Computed values

Calculations on Al<sub>2</sub>Ga<sub>2</sub>SiO<sub>8</sub> (C2/m, #12) (uniaxially strained by +1.6% along [100]) with LDA yield a conduction-band effective mass of 0.38 mₑ. With revPBE, we obtain for Pb<sub>3</sub>Ti<sub>2</sub>SiO<sub>9</sub> (P4/mmm, #123) a conduction-band effective mass of 0.66 mₑ. With RPBE, we obtain for Al₂LuO₆Y (P-3m1) a conduction-band effective mass of 0.39 mₑ. Calculations on BaSrHfSnO6 (P4/n) with LAK yield a conduction-band effective mass of 0.39 mₑ. With PBE, we obtain for CdZnS2 (P3m1) (-0.75% uniaxial strain along [1-100]) a conduction-band effective mass of 0.14 mₑ. Calculations on Cs<sub>2</sub>LiInCl<sub>6</sub> (R-3m, #166) (-1.6% (0001) biaxial strain) with r2SCAN yield a conduction-band effective mass of 0.82 mₑ. Calculations on SnGe2STe2 (Cm) with mBJ (remark: doubtful) yield a conduction-band effective mass of 0.25 mₑ. With PBE+D4, we obtain for MgZn<sub>4</sub>S<sub>5</sub> (R3m, #160) (+1.5% (0001) biaxial strain) a conduction-band effective mass of 0.18 mₑ. Calculations on Sr<sub>2</sub>HfSnO<sub>6</sub> (C2/m, #12) with PBE yield a conduction-band effective mass of 0.39 mₑ. With LDA, we obtain for SnSiGeO<sub>6</sub> (P2, #3) (under 4 GPa) a conduction-band effective mass of 0.51 mₑ. Calculations on Cs<sub>2</sub>CuInBr<sub>6</sub> (I4/mmm, #139) with PBE yield a conduction-band effective mass of 1.03 mₑ. Calculations on Rb<sub>5</sub>AuSe<sub>3</sub> (P-62m, #189) with r²SCAN+D3(BJ) yield a conduction-band effective mass of 0.30 mₑ. With r2SCAN, we obtain for CuAlSiO<sub>4</sub> (I2<sub>1</sub>2<sub>1</sub>2<sub>1</sub>, #24) (under 3 GPa) a conduction-band effective mass of 0.46 mₑ. With LDA, we obtain for Ba<sub>3</sub>In<sub>2</sub>O<sub>6</sub> (I4/mmm, #139) a conduction-band effective mass of 0.29 mₑ. With revTPSS, we obtain for SnSi5 (Imm2) (at 1.5 GPa) (remark: doubtful: the gap is so narrow that the bands may be inverted) a conduction-band effective mass of 0.26 mₑ. With r2SCAN, we obtain for a freestanding sheet of WMoS<sub>4</sub> (strained +1% along both in-plane axes) a conduction-band effective mass of 0.35 mₑ.